Calculated properties

crystal & symmetry & method & conduction-band effective mass at 17° from the normal to the (001) plane [mₑ] & electron effective mass m$_e$* at 17° from a [mₑ] & electron effective mass along b [mₑ] \\
\hline
Ag$_3$P$_{11}$ & No. 8 & r²SCAN & 0.44 & 0.66 & 0.97 \\